| Formula | Space group | System | Functional | Remark | Result |
|---|---|---|---|---|---|
| Rh2Pt | P-3m1, #164 | Al on the Pt site, 1-in-9 replacement | r²SCAN+SOC | doubtful: it includes the strain energy of another functional's geometry | substitution energy -2.5 eV |
| BeCdSnSiP4 | I-4, #82 | - | r2SCAN | - | elastic tensor component C33 130.6 GPa; elastic tensor component C44 58.56 GPa; formation energy referenced to the I-4 phases of BeCdSn2P4 and BeCdSi2P4 30.89 meV/atom; VRH Poisson's ratio 0.258; longitudinal wave velocity of the polycrystalline aggregate 6.002 km/s; aggregate shear-wave velocity VS 3.426 km/s |